Computed values

According to mBJ, SnLi2GeSe4 [Cm] has an average electron effective mass of 0.51 m0. At the r2SCAN level, Ag4Ca2Ba2As3P [Cm] (remark: doubtful) shows an average electron effective mass of 0.15 m0.